{"formula": "monoclinic LaAg2F6 (lanthanum silver fluoride)", "sg": "C2/m, #12", "xc": "r²SCAN", "calculated Eg [eV]": 0.00}
{"formula": "hexagonal LaRh6Ge4 (lanthanum rhodium germanide)", "sg": "P-6m2, #187", "xc": "r²SCAN", "calculated Eg [eV]": 0.00}
{"formula": "hexagonal Rb3Ga2F9 (rubidium gallium fluoride)", "sg": "P63/mmc, #194", "xc": "HSE", "calculated Eg [eV]": 8.32}
{"formula": "monoclinic V2SeS3", "sg": "Pm, #6", "xc": "HSE", "calculated Eg [eV]": 0.00}
{"formula": "monoclinic Cs2Na2USe4 (cesium sodium uranium selenide)", "sg": "C2/m, #12", "xc": "HSE", "calculated Eg [eV]": 2.62}
{"formula": "NaPb2InCl8", "sg": "P2/m", "xc": "HSE", "calculated Eg [eV]": 3.63}
{"formula": "rhombohedral Ba4TiRu3O12 (barium titanium ruthenium oxide)", "sg": "R-3m, #166", "xc": "HSE", "calculated Eg [eV]": 1.34}
{"formula": "tetragonal ZrPTe", "sg": "P4/nmm, #129", "xc": "r2SCAN+rVV10", "calculated Eg [eV]": 0.00}
{"formula": "monoclinic Dy2Mo3O10(SeO3)2·H2O", "sg": "P21/m, #11", "xc": "HSE", "remark": "4f levels left out", "calculated Eg [eV]": 2.51}
{"formula": "rhombohedral Pm5Sm3N8 (promethium samarium nitride)", "sg": "R-3m, #166", "xc": "HSE", "remark": "4f levels left out", "calculated Eg [eV]": 0.63}
{"formula": "orthorhombic Ti12Ga3Sn intermetallic", "sg": "Pmmm, #47", "xc": "r²SCAN", "calculated Eg [eV]": 0.00}
{"formula": "monoclinic RbNaFeBr4 (rubidium sodium iron bromide)", "sg": "P21, #4", "xc": "HSE", "calculated Eg [eV]": 3.60}
{"formula": "monoclinic Fe4Pd3Pt2 intermetallic", "sg": "C2/m, #12", "xc": "r²SCAN", "calculated Eg [eV]": 0.00}
{"formula": "trigonal GaPbIO6", "sg": "P312, #149", "xc": "HSE", "calculated Eg [eV]": 3.14}
{"formula": "orthorhombic K3HF2", "sg": "Immm, #71", "xc": "r²SCAN", "calculated Eg [eV]": 4.64}
{"formula": "orthorhombic CaMo2O9P2", "sg": "Pnma, #62", "xc": "HSE", "calculated Eg [eV]": 2.85}
{"formula": "orthorhombic Ba2NiAs3 (barium nickel arsenide)", "sg": "Fmmm, #69", "xc": "HSE", "calculated Eg [eV]": 0.00}
{"formula": "Fe2Ni3Pt2", "sg": "C2/m", "xc": "HSE", "calculated Eg [eV]": 0.00}
{"formula": "monoclinic GaSr2GeAs", "sg": "P21/m, #11", "xc": "HSE", "calculated Eg [eV]": 0.29}
{"formula": "monoclinic HgNF", "sg": "P21/c, #14", "xc": "HSE", "calculated Eg [eV]": 2.97}
{"formula": "CuSbS2", "sg": "C2/c", "xc": "HSE", "calculated Eg [eV]": 1.91, "measured": "CuSbS2 (Pnma): optical gap 1.5 eV (surface oxidised to antimony oxide, optical measurements)"}
{"formula": "FrRbSO4", "sg": "P3m1", "xc": "HSE", "calculated Eg [eV]": 6.37}
{"formula": "PbPtH2F8", "sg": "C2/m", "xc": "HSE", "calculated Eg [eV]": 4.07}
{"formula": "Hf3Cu2Zn7", "sg": "R-3m", "xc": "r²SCAN", "calculated Eg [eV]": 0.00}